Y5S6 (space group C2/m), (010)-oriented surface, thickness t = 17.3 Å
functional: HSE06 hybrid DFT
calculated band gap: 0.0 eV

Mg8Au2Cu4AlGa (space group P2/m)
functional: HSE06 hybrid DFT
calculated band gap: 0.0 eV

double perovskite CaHe2ZrF6, (110)-oriented surface, thickness t = 9.0 Å
functional: HSE12
calculated band gap: 7.9 eV

TiNbSb (space group I4mm), (100)-oriented surface, thickness t = 7.0 Å
functional: DFT (PBEsol)
calculated band gap: 0.0 eV

CuInS2 (space group Pnma), (100) surface, 12.8 Å film
functional: HSE03+SOC
calculated band gap: 1.6 eV
experiment: bulk CuInS2 (chalcopyrite, I-42d): band gap 1.53 eV

Ga2BP3 (space group Cm), (010)-oriented surface, thickness t = 10.9 Å
functional: HSE06 hybrid DFT
calculated band gap: 0.9 eV

Mg5Ag6Pb (space group C2/m)
functional: HSE06 hybrid DFT
calculated band gap: 0.0 eV

ZrNiGe (space group P4/nmm), (001)-oriented surface, thickness t = 12.8 Å
functional: r2SCAN meta-GGA
calculated band gap: 0.0 eV

Fe4PtNi, (110) surface slab, thickness ≈ 8 Å, indices referred to the ordered cell, Co substituted for the outermost Fe
functional: HSEsol
calculated band gap: 0.0 eV

HfTi2Ga2 (space group P4/mbm), (100) surface, 3.6 Å film
functional: SG4
calculated band gap: 0.0 eV

CaVGe3 (space group P6_3/mmc), (10-10)-oriented surface, thickness t = 5.3 Å
functional: DFT-LDA
calculated band gap: 0.0 eV

Pb5S2SeTe2 (space group C2/m), (010)-oriented surface, thickness t = 6.5 Å
functional: HISS
calculated band gap: 0.7 eV

MgBeSn2As4 (space group I-4), (100)-oriented surface, thickness t = 5.8 Å
functional: HSE06 hybrid DFT
calculated band gap: 1.0 eV

lead monotelluride, (11-20) surface slab, thickness ≈ 11 Å, Ge substituted for the outermost Pb
functional: HISS
calculated band gap: 0.4 eV

VMo6 (space group R-3m), (10-11)-oriented surface, thickness t = 3.7 Å
functional: DFT (PBEsol)
calculated band gap: 0.0 eV

CoCu4Al5 (space group C2/m), (100)-oriented surface, thickness t = 5.0 Å
functional: HSE06 hybrid DFT
calculated band gap: 0.0 eV